First-principles data

Sn₃Si in I-42d, no. 122 was studied in PET-OMAD-S (machine-learned potential), where its energy of mixing from Sn and Si in the I41/amd structure equals 89.92 meV/atom.
Within PBEsol, SnSi3 in P-4m2 (remark: doubtful: the cell and its end members may not have kept one structure) is found to have an energy of mixing from Sn and Si in the I41/amd structure of 208.2 meV/atom.